orthorhombic zirconium vanadium sulfide ZrV₂S (space group Cmcm), constrained to the ZrTi₂S lattice
functional: PBEsol+DMFT
long-time d-shell moment in the paramagnet (maximum over sites): 0.212 μ_B
max. d-shell μ_inst: 1.905 μ_B
effective mass enhancement: 1.260